DFT results

1. Hf7NbRh2Zn2 (P4mm), middle pair: DFT (r2SCAN) closest separation of the Nb atom pair 4.590 Å